Simulation summary

Within r2SCAN, MoRh2 [Cmcm] is found to have a mass per unit volume of 11.79 g/cm³, an E_coh per atom of 5.76 eV atom⁻¹ and a DOS at E_F of 0.666 per eV per atom. Within r2SCAN, tetragonal niobium cobalt carbide Nb₂CoC₂ [I4/mmm] is found to have a mass per unit volume of 7.75 g/cm³, an E_coh per atom of 7.06 eV atom⁻¹ and a DOS at E_F of 0.272 per eV per atom. monoclinic InSiPS₂ [P2₁/m] was studied in r2SCAN+rVV10, where its mass per unit volume equals 3.40 g/cm³, its decomposition energy ΔE_d (compound minus competing phases) equals 183 meV/atom and its E_coh per atom equals 3.84 eV atom⁻¹. Within r2SCAN, Zr2MoN3 [Cmcm] is found to have a mass per unit volume of 7.86 g/cm³, a decomposition energy ΔE_d (compound minus competing phases) of 94 meV/atom, an E_coh per atom of 6.64 eV atom⁻¹ and a DOS at E_F of 0.30 per eV per atom. Within r2SCAN, orthorhombic AlB₄O₇F [Pmmn] is found to have a mass per unit volume of 3.53 g/cm³ and an E_coh per atom of 6.44 eV atom⁻¹. Within r2SCAN+U, triclinic manganese molybdenum oxide Mn₂MoO₆ [P1̄] is found to have a mass per unit volume of 5.08 g/cm³ and a decomposition energy ΔE_d (compound minus competing phases) of 19 meV/atom. Within r2SCAN, Cs4CuAlTe4 [I222] is found to have a mass per unit volume of 4.38 g/cm³, a decomposition energy ΔE_d (compound minus competing phases) of 24 meV/atom and an E_coh per atom of 2.96 eV atom⁻¹. Within r2SCAN, WNF [I41/a] is found to have a mass per unit volume of 9.74 g/cm³, a decomposition energy ΔE_d (compound minus competing phases) of 129 meV/atom, an E_coh per atom of 5.86 eV atom⁻¹ and a DOS at E_F of 0.26 per eV per atom.